1. stepped Cu(100) with a single Cu adatom and a close-packed step having Ge at every second edge position: transition-state theory on r²SCAN+rVV10 (remark: this method missed its lab check on barriers; the added element's arrangement is assumed) per-path rate constant for interlayer hopping down the step at 25 °C 0.18 s⁻¹, per-path rate constant for interlayer hopping down the step at 100 °C 86 s⁻¹, per-path rate constant for interlayer hopping down the step at 250 °C 98000 s⁻¹, per-path rate constant for interlayer hopping down the step at 400 °C 4.9e+06 s⁻¹